pristine TiN(100), reaction HBpin → B(pin)* + H* (HBpin = pinacolborane), 1.16 nm² cell by r2SCAN+rVV10 => B-H distance at the transition state (a bond that the reaction breaks) 3.59 Å, lower bound on the transition state's imaginary frequency 414 cm-1